formula & symmetry & method & net spin moment [μB/atom] \\
\hline
Li5Mn2P3O6 & P2 & HSE & 0.00 \\
Ca5Zr3Ge7TeO28 & P2/m & r²SCAN & 0.00 \\
Cu$_2$HgO$_4$ & P4$_2$/mmc, #131 & r2SCAN+rVV10 & 0.00 \\
Ca$_2$MgMn$_2$P$_2$O$_2$ & I4/mmm, #139 & r²SCAN & 1.00 \\